film of Fm-3m potassium oxide (111) on I41/amd BaCu2O2(112), coincidence cell 2; r2SCAN+rVV10; work of separation: 0.329 J/m²; shortest distance across: 2.64 Å; interface dipole: -1.48 eV